{"compound": "monoclinic GaIn2ScCa2O8", "space_group": "P21/m, monoclinic", "method": "GLLB-SC", "calculated difference between the direct and fundamental band gaps (GLLB-SC) [eV]": 0.20}